First-principles data

hexagonal Mo3 N7 W4 (space group P-6m2), (11-20) in-plane biaxial strain of -2.4%; CHGNet 0.3.0 (machine-learned potential); energy relative to the unstrained cell: 13.48 meV/atom; mean in-plane stress, positive in tension: -8.121 GPa
monoclinic ordered Zr0.5Ti0.5Mo0.5W0.5O4 (space group Pm); DFT-PBEsol; density: 6.623 g/cm³; mean distance to the nearest neighbour: 1.979 Å; lattice constant a: 4.789 Å; lattice constant b: 2.980 Å; lattice constant c: 9.610 Å; β of the conventional cell: 91.39 °
tetragonal C5 Hf4 V1 (space group I4/mmm); DFT-PBEsol; density of states within about 0.2 eV of the Fermi level: 0.281 states/eV per atom
hollandite KCr4O8; PBE+U; largest spin moment on one atom: 2.560 μB
monoclinic Hg2 Pb3 Te5 (space group C2/m); DFT-PBEsol; lattice constant a: 14.57 Å; lattice constant b: 4.456 Å; lattice constant c: 10.81 Å; density: 8.993 g/cm³; mean distance to the nearest neighbour: 3.086 Å; β of the conventional cell: 119.1 °
monoclinic Mo2 O12 Te1 W1 (space group Cm), (001) in-plane biaxial strain of -0.5%; optB88-vdW (remark: doubtful: the gap is so narrow that the bands may be inverted); hole mass (harmonic mean over directions): 1.707 m_e
trigonal As1 Au3 Cl1 Cs1 (space group P3m1); PET-MAD-S 1.6+D3(BJ) (machine-learned potential) (remark: doubtful: it relaxed to a cell whose proportions differ from the given one's by over 8%); lowest optical phonon at the zone centre (negative if imaginary): 31.02 cm⁻¹
In2Ga2SSe3 (space group P3m1), -1% biaxial strain in the (0001) plane; PBE0@PBE; computed smallest direct gap: 1.954 eV
orthorhombic Hf1 O9 Pb3 Ti2 (space group Cmmm); DFT-PBE; computed band gap: 2.09 eV
W3Mo (space group P-1); PW91; volume: 16.1 Å³/atom
rhombohedral Al1 As1 P1 Sb1 (space group R3m); DFT-PBEsol (remark: doubtful: it includes the strain energy of another functional's geometry); formation energy: -0.01 eV/atom
YLu2F9 (space group P-3m1), +2% uniaxial strain along [11-20]; DFT-PBEsol; mean transverse strain: -0.406 %
tetragonal ordered Hf0.25Zr0.5Ti0.25O2 (space group I-42m), ε_[100] = +1.5%, uniaxial; mBJ; computed smallest direct gap: 4.469 eV
orthorhombic Pb1 Se1 Te2 Zn2 (space group Imm2); DFT-PBEsol; formation energy: -0.32 eV/atom
orthorhombic Al1 B5 P6 (space group Amm2), pressure: 2 GPa; r2SCAN+rVV10; density of states within about 0.4 eV of the Fermi level: 0.049 states/eV per atom
orthorhombic ordered W0.5Mo0.5N (space group Pmm2); PET-MAD-S 1.6 (machine-learned potential) (remark: without LO-TO splitting); highest zone-center phonon: 577 cm-1